Computed values

Ga<sub>3</sub>Mg<sub>3</sub>Ni<sub>2</sub>Pd [P-6] by DFT (LDA) (remark: doubtful: it includes the strain energy of another functional's geometry) => excess enthalpy over a mechanical mixture of P-62m MgPdGa and P-62m MgNiGa -11.14 meV/atom